Computed values

1. rhombohedral CuAgF$_{6}$ (R$\bar{3}$, No. 148), +2.4% equibiaxial strain in (11$\bar{2}$0), other strain components zero: HISS magnetic moment 0.00 μ_B/atom